According to r²SCAN, VPd3Pt2 [Cmmm] has an electrons per atom (filled shells, V 3d) of 3.7, a band centre from the Fermi level (filled shells, V 3d) of -2.15 eV, an electrons per atom (filled shells, Pd 4d) of 9.2, a band centre from the Fermi level (filled shells, Pd 4d) of -3.14 eV, an electrons per atom (filled shells, Pt 5d) of 9.0 and a band centre from the Fermi level (filled shells, Pt 5d) of -3.27 eV.
According to r2SCAN+rVV10, Rb2HgPdCl6 [I4/mmm] has a mean Bader basin volume (Rb) of 30.0 Å³, a mean Bader basin volume (Hg) of 20.2 Å³, a mean Bader basin volume (Pd) of 15.7 Å³ and a mean Bader basin volume (Cl) of 30.4 Å³.